First-principles data

At the DFT (r2SCAN) level, a neutral zinc-site vacancy (V$_\text{Zn}$) (site 1 of 2) in MgCd$_2$ZnO$_4$ in Cm (periodic cell with 32 atoms) shows a mean outward shift of the defect site's first shell of neighbours of 0.451 Å and a largest shift of a host atom of 0.726 Å.
At the BLYP level, ZrNbW$_4$ in F$\bar{4}$3m shows a density of states within about 0.4 eV of the Fermi level of 0.675 states/eV per atom.
At the rMS-RPBEl level, Ca$_2$MgRh$_4$As$_3$ in P$\bar{4}$m2 shows a density of states within about 0.4 eV of the Fermi level of 0.498 states/eV per atom.
According to SevenNet-l3i5 (machine-learned potential), YPt$_2$Al in R$\bar{3}$m has a volume of 19.3 Å³/atom.